r2SCAN+rVV10 run on tetragonal Ag2GaGeSe4 (I-4) finished: ε_2 at 3 eV excluding the intraband (Drude) term = 7.2, ε_2 at 5 eV excluding the intraband (Drude) term = 7.7
DFT-r2SCAN run on Fe5Si3 (P63/mcm) finished: ε_2 at 3 eV excluding the intraband (Drude) term = 13, ε_2 at 5 eV excluding the intraband (Drude) term = 8.1
DFT-r2SCAN run on tetragonal Ti3CrIr2 (P4/mmm) finished: ε_2 at 0.5 eV excluding the intraband (Drude) term = 56, ε_2 at 0.75 eV excluding the intraband (Drude) term = 45, ε_2 at 1 eV excluding the intraband (Drude) term = 39, ε_2 at 1.25 eV excluding the intraband (Drude) term = 35, ε_2 at 1.5 eV excluding the intraband (Drude) term = 31, ε_2 at 2 eV excluding the intraband (Drude) term = 28
DFT-r2SCAN run on orthorhombic Y3Ru3Ga (Cmcm) finished: ε_2 at 3 eV excluding the intraband (Drude) term = 16, ε_2 at 5 eV excluding the intraband (Drude) term = 7.0
DFT-r2SCAN run on tetragonal La2ZrRh4As3 (P-4m2) finished: ε_2 at 3 eV excluding the intraband (Drude) term = 17, ε_2 at 5 eV excluding the intraband (Drude) term = 9.5
r2SCAN+rVV10 run on monoclinic Sn4BiSbTe2 (P2/m) finished: ε_2 at 3 eV excluding the intraband (Drude) term = 8.1, ε_2 at 5 eV excluding the intraband (Drude) term = 1.9
DFT-r2SCAN run on cubic BaNiSi (P213) finished: ε_2 at 3 eV excluding the intraband (Drude) term = 7.3, ε_2 at 5 eV excluding the intraband (Drude) term = 5.4
DFT-r2SCAN run on orthorhombic Y3Zn11 (Immm) finished: ε_2 at 3 eV excluding the intraband (Drude) term = 13, ε_2 at 5 eV excluding the intraband (Drude) term = 7.8
DFT-r2SCAN run on monoclinic TaW8Mo3 (C2/m) finished: ε_2 at 3 eV excluding the intraband (Drude) term = 22, ε_2 at 5 eV excluding the intraband (Drude) term = 23
DFT-r2SCAN run on tetragonal HfCoIn5 (P4/mmm) finished: ε_2 at 3 eV excluding the intraband (Drude) term = 18, ε_2 at 5 eV excluding the intraband (Drude) term = 10
DFT-r2SCAN run on cubic ScMg2Ag (F-43m) finished: ε_2 at 0.5 eV excluding the intraband (Drude) term = 36, ε_2 at 0.75 eV excluding the intraband (Drude) term = 59, ε_2 at 1 eV excluding the intraband (Drude) term = 43, ε_2 at 1.25 eV excluding the intraband (Drude) term = 29, ε_2 at 1.5 eV excluding the intraband (Drude) term = 14, ε_2 at 2 eV excluding the intraband (Drude) term = 12
DFT-r2SCAN run on Tb2Au2Sn (P4/mbm) finished: ε_2 at 3 eV excluding the intraband (Drude) term = 14, ε_2 at 5 eV excluding the intraband (Drude) term = 6.0
r2SCAN+U run on AgCuF4 (I4/mcm) finished: ε_2 at 3 eV excluding the intraband (Drude) term = 0.76, ε_2 at 5 eV excluding the intraband (Drude) term = 0.37
DFT-r2SCAN run on tetragonal Y2Ga (I4/mcm) finished: ε_2 at 3 eV excluding the intraband (Drude) term = 7.2, ε_2 at 5 eV excluding the intraband (Drude) term = 8.3
DFT-r2SCAN run on Sr2Pd5Si3 (Ibam) finished: ε_2 at 3 eV excluding the intraband (Drude) term = 6.0, ε_2 at 5 eV excluding the intraband (Drude) term = 4.9
DFT-r2SCAN run on orthorhombic SrPd2Sb (Pnma) finished: ε_2 at 3 eV excluding the intraband (Drude) term = 11, ε_2 at 5 eV excluding the intraband (Drude) term = 5.0
DFT-r2SCAN run on cubic CaLaCuAl (F-43m) finished: ε_2 at 0.5 eV excluding the intraband (Drude) term = 36, ε_2 at 0.75 eV excluding the intraband (Drude) term = 32, ε_2 at 1 eV excluding the intraband (Drude) term = 24, ε_2 at 1.25 eV excluding the intraband (Drude) term = 17, ε_2 at 1.5 eV excluding the intraband (Drude) term = 15, ε_2 at 2 eV excluding the intraband (Drude) term = 21
DFT-r2SCAN run on orthorhombic NiTiS2 (Pnma) finished: ε_2 at 0.5 eV excluding the intraband (Drude) term = 26, ε_2 at 0.75 eV excluding the intraband (Drude) term = 41, ε_2 at 1 eV excluding the intraband (Drude) term = 32, ε_2 at 1.25 eV excluding the intraband (Drude) term = 21, ε_2 at 1.5 eV excluding the intraband (Drude) term = 18, ε_2 at 2 eV excluding the intraband (Drude) term = 15
DFT-r2SCAN run on orthorhombic ScPd5Au6 (Immm) finished: ε_2 at 3 eV excluding the intraband (Drude) term = 13, ε_2 at 5 eV excluding the intraband (Drude) term = 5.6
DFT-r2SCAN run on monoclinic NiCuZn (C2/c) finished: ε_2 at 3 eV excluding the intraband (Drude) term = 10, ε_2 at 5 eV excluding the intraband (Drude) term = 7.5
DFT-r2SCAN run on orthorhombic Mg5InGa2 (Imm2) finished: ε_2 at 0.5 eV excluding the intraband (Drude) term = 118, ε_2 at 0.75 eV excluding the intraband (Drude) term = 57, ε_2 at 1 eV excluding the intraband (Drude) term = 58, ε_2 at 1.25 eV excluding the intraband (Drude) term = 48, ε_2 at 1.5 eV excluding the intraband (Drude) term = 37, ε_2 at 2 eV excluding the intraband (Drude) term = 25
DFT-r2SCAN run on orthorhombic IrGa2Sn (Cmcm) finished: ε_2 at 3 eV excluding the intraband (Drude) term = 17, ε_2 at 5 eV excluding the intraband (Drude) term = 13
r2SCAN+rVV10 run on cubic AuIr2Te4 (Fd-3m) finished: ε_2 at 0.5 eV excluding the intraband (Drude) term = 8.8, ε_2 at 0.75 eV excluding the intraband (Drude) term = 14, ε_2 at 1 eV excluding the intraband (Drude) term = 20, ε_2 at 1.25 eV excluding the intraband (Drude) term = 13, ε_2 at 1.5 eV excluding the intraband (Drude) term = 8.7, ε_2 at 2 eV excluding the intraband (Drude) term = 16
DFT-r2SCAN run on hexagonal Ta6NiSn2 (P-62m) finished: ε_2 at 0.5 eV excluding the intraband (Drude) term = 74, ε_2 at 0.75 eV excluding the intraband (Drude) term = 41, ε_2 at 1 eV excluding the intraband (Drude) term = 34, ε_2 at 1.25 eV excluding the intraband (Drude) term = 35, ε_2 at 1.5 eV excluding the intraband (Drude) term = 31, ε_2 at 2 eV excluding the intraband (Drude) term = 22
DFT-r2SCAN run on ScPd5Sn (P4/mmm) finished: ε_2 at 3 eV excluding the intraband (Drude) term = 16, ε_2 at 5 eV excluding the intraband (Drude) term = 7.7
DFT-r2SCAN run on monoclinic Mg2Rh3Ir3B4 (Pm) finished: ε_2 at 0.5 eV excluding the intraband (Drude) term = 30, ε_2 at 0.75 eV excluding the intraband (Drude) term = 21, ε_2 at 1 eV excluding the intraband (Drude) term = 19, ε_2 at 1.25 eV excluding the intraband (Drude) term = 14, ε_2 at 1.5 eV excluding the intraband (Drude) term = 14, ε_2 at 2 eV excluding the intraband (Drude) term = 17
DFT-r2SCAN run on Ag5Ga2Sn2 (P-1) finished: ε_2 at 3 eV excluding the intraband (Drude) term = 11, ε_2 at 5 eV excluding the intraband (Drude) term = 3.5
DFT-r2SCAN run on TiVC (I-42d) finished: ε_2 at 3 eV excluding the intraband (Drude) term = 15, ε_2 at 5 eV excluding the intraband (Drude) term = 7.6
DFT-r2SCAN run on Sr2Rh2CuGe3 (Amm2) finished: ε_2 at 3 eV excluding the intraband (Drude) term = 11, ε_2 at 5 eV excluding the intraband (Drude) term = 6.7
DFT-r2SCAN run on tetragonal RaHg4 (I4/mmm) finished: ε_2 at 0.5 eV excluding the intraband (Drude) term = 55, ε_2 at 0.75 eV excluding the intraband (Drude) term = 16, ε_2 at 1 eV excluding the intraband (Drude) term = 17, ε_2 at 1.25 eV excluding the intraband (Drude) term = 30, ε_2 at 1.5 eV excluding the intraband (Drude) term = 32, ε_2 at 2 eV excluding the intraband (Drude) term = 19
DFT-r2SCAN run on tetragonal Ag9Zn2Ga (P4/mmm) finished: ε_2 at 3 eV excluding the intraband (Drude) term = 2.4, ε_2 at 5 eV excluding the intraband (Drude) term = 4.0
DFT-r2SCAN run on tetragonal Ti2Mn2CoIrGe2 (P-4m2) finished: ε_2 at 0.5 eV excluding the intraband (Drude) term = 4.3, ε_2 at 0.75 eV excluding the intraband (Drude) term = 4.9, ε_2 at 1 eV excluding the intraband (Drude) term = 6.6, ε_2 at 1.25 eV excluding the intraband (Drude) term = 11, ε_2 at 1.5 eV excluding the intraband (Drude) term = 16, ε_2 at 2 eV excluding the intraband (Drude) term = 28